With GGA-PBE, we obtain for a Ge2 Sb2 Te5(010) slab [Cm] (film 6.1 angstroms in thickness) a surface energy of 0.08 J/m².
Calculations on ordered Si0.5Ge2.5C [P-42m] with GGA-PBE yield a bulk modulus of 97 GPa.
Calculations on P replacing O in Mn1 O2 [P42nm] (1 in every 24 substituted) with GGA-PBE yield a lattice constant a of 4.545 Å, a lattice constant c of 2.908 Å, a mean distance from the doped site to its 3 nearest neighbours of 1.640 Å and a change in volume per atom of 6.649 %.
Calculations on the (010) surface of monoclinic HfO2 [P21/c] (10.4 Å film) with SevenNet-0 (machine-learned potential) yield a surface energy of 2.30 J/m².
With rSCAN, we obtain for an ordered AlAs0.5P0.5(11-20) slab [P3m1] (film 7.8 angstroms in thickness) (remark: doubtful: it includes the strain energy of another functional's geometry) a surface energy of 0.82 J/m².
Calculations on the (11-20) surface of Ga5P3As2 [R3m] (4.0 Å film) with LDA (remark: doubtful: it includes the strain energy of another functional's geometry) yield a surface energy of 0.71 J/m².
With LAK, we obtain for a neutral Mo vacancy (site 2 of 2) in ordered W0.25Mo0.75C [Pmm2] (32-atom supercell, referenced to the pure elements) (remark: doubtful: it includes the strain energy of another functional's geometry) a formation energy of 5.80 eV.
Calculations on Pb replacing Nb in Mo1 Nb1 W1 [P3m1] (1 in every 9 substituted) with r²SCAN yield a lattice constant a of 4.534 Å, a lattice constant c of 2.793 Å, a mean distance from the doped site to its 8 nearest neighbours of 2.846 Å and a change in volume per atom of 1.118 %.